First-principles data

Q: What does r2SCAN give for Nb20Ge14C [P-31m, no. 162]?
A: The V/N is 16 Å3/atom.

Task: estimate the r2SCAN result for K2ZnI4 [P21/m].
Answer: V/N 42 Å3/atom

Task: estimate the r2SCAN result for LiSrCa2 [P4mm, no. 99].
Answer: V/N 41 Å3/atom

Task: estimate the r2SCAN result for Y24Al7IrO48 [P1, no. 1].
Answer: V/N 13 Å3/atom

Q: What does HSE06 give for MgSnAsP [Cc, no. 9]?
A: The V/N is 26 Å3/atom.

Task: estimate the HSEsol result for Cs2AgNdBr6 [Fm-3m].
Answer: V/N 36 Å3/atom

Q: What does r2SCAN give for InAl3As4 [P-43m, no. 215]?
A: The V/N is 24 Å3/atom.

Q: What does r2SCAN+rVV10 give for defect chalcopyrite HgGa2Se4?
A: The V/N is 26 Å3/atom.